Simulation summary

Au6Cu7 (space group R-3m, rhombohedral) was studied in EAM (force field), where its elastic tensor component C11 equals 234.4 GPa, its elastic tensor component C12 equals 169.0 GPa, its elastic tensor component C13 equals 157.8 GPa, its elastic tensor component C33 equals 322.5 GPa and its elastic tensor component C44 equals -46.67 GPa.
ZrPd5In4(101) surface (space group P4/mmm, tetragonal) (9.8 Å thick film) was studied in r2SCAN meta-GGA, where its workfunction equals 4.5 eV.
Within optB86b-vdW, a neutral Zr monovacancy (V_Zr) in ZrMoSeTe3 (space group P3m1, trigonal) (24-atom cell, μ_i = μ_i(pure element)) (remark: doubtful: it includes the strain energy of another functional's geometry) is found to have a defect formation energy of 3.8 eV.
Within r2SCAN+SOC, the (0001) surface of YHg3 (space group P63/mmc) (9.7 Å film) is found to have a workfunction of 4.0 eV.